Computed values

| Crystal | Space group | Case | Method | Mean outward NN displacement Δr around the defect [Å] | max. displacement of host atoms [Å] |
|---|---|---|---|---|---|
| Zr5C2N3 | R-3m | neutral point defect V_Zr (site 3 of 3), simulation box of 40 atoms | DFT (PBE) | 0.117 | 0.117 |
| W3Ge2Si4 | Fmm2 | neutral point defect V_W (next to 2 Ge and 8 Si), simulation box of 27 atoms | DFT (PBE) | -0.025 | 0.117 |
| wurtzite SiGe | - | neutral point defect V_Si, simulation box of 36 atoms | DFT (r2SCAN) | -0.128 | 0.235 |
| Ge5SiN8 | Pm | neutral point defect V_N (site 1 of 8), simulation box of 28 atoms | DFT (PBE) | -0.114 | 0.267 |